Simulation summary

GGA-PBEsol gives the (110) surface of full-Heusler AlMn2V (6.1 Å film) (remark: doubtful) an electron work function of 4.93 eV.
GGA-PBE gives the (110) surface of LiInO [#123] (6.2 Å film) an electron work function of 3.73 eV.
PET-OMAD-S (machine-learned potential) gives BiCuTeSe [#26] a ΔEf of -0.13 eV atom⁻¹.
GGA-PBE predicts that Al substituting for Si in HfPtSi [Pnma] (1 in 8) has a substitutional energy of 0.60 eV.